compound, space group, case, functional, result
HfZr3N4, P-3m1, P-3m1 order with 25% unlike pairs, rSCAN, computed band gap 0.0 eV
Ta3NbO10, "Pm, monoclinic", 20 GPa, DFT (PBEsol), lattice constant a 3.794 Å; lattice constant b 3.732 Å; lattice constant c 12.59 Å; density 7.410 g/cm³; mean distance to the nearest neighbour 1.859 Å; shortest distance from O to its first shell of neighbours 1.787 Å
rock-salt VC, Fm-3m, on the lattice of VN, DFT (PBE), bulk modulus 343 GPa
MgB2SnO6, R-3, -, DFT (PBE), lowest optical phonon at the zone centre (negative if imaginary) 208.2 cm⁻¹; mean electronic relative permittivity 3.382; long-wavelength refractive index (mean over directions) 1.839; birefringence (extraordinary less ordinary index) -0.157
Ba2AlNbO6, P4/mmm, -, DFT (PBE), density 6.149 g/cm³; mean distance to the nearest neighbour 2.152 Å; lattice constant a 4.043 Å; lattice constant c 8.103 Å; mean distance from the Al site to its 6 nearest neighbours 2.038 Å
LiTiWO5, "Amm2, orthorhombic", uniaxial strain ε = -0.75% along [001], DFT (PBEsol), lattice constant a 10.11 Å; lattice constant b 3.795 Å; lattice constant c 9.636 Å; density 5.723 g/cm³; mean distance to the nearest neighbour 1.875 Å; shortest distance from O to its first shell of neighbours 1.799 Å
NaTlZn2H6, "P4/mmm, tetragonal", 5 GPa, PET-OMat-S (machine-learned potential), volume 10 Å³/atom
IrPt7, "Cmmm, orthorhombic", (001) in-plane biaxial strain of -0.5%, DFT (PBEsol), longest distance from Pt to its first shell of neighbours 2.785 Å; strain normal to the (001) plane 0.643 %